With DFT-PBE, we obtain for CoNi₂TeO₆ (R3) a magnetic moment per atom of 0.30 Bohr magnetons per atom.

Calculations on Mn₃ZnC (Pm3̄m) with DFT-PBEsol yield a magnetic moment per atom of 1.16 Bohr magnetons per atom. Experimentally, it has a saturation moment per atom of 0.948 μB (perovskite, printed per Mn atom).

Calculations on a 2D sheet of HfVS₄ with DFT-PBE yield a magnetic moment per atom of 0.00 Bohr magnetons per atom.

Calculations on AgCrO2 (C2/m) (-0.75% biaxial strain in the (010) plane) with DFT-PBEsol yield a magnetic moment per atom of 0.00 Bohr magnetons per atom.

Calculations on K₄Eu₂SnBi₄ (Cm) with PBE+U yield a magnetic moment per atom of 0.64 Bohr magnetons per atom.

With DFT (LDA), we obtain for Hf₂WVO₈ (Cmmm) ((100)-plane biaxial strain: -1%) a magnetic moment per atom of 0.24 Bohr magnetons per atom.

With DFT (r2SCAN), we obtain for Ba₃Cr₂O₆ (I4/mmm) a magnetic moment per atom of 0.55 Bohr magnetons per atom.

With PBE+U, we obtain for NaFeTi2O6 (P4mm) a magnetic moment per atom of 0.00 Bohr magnetons per atom.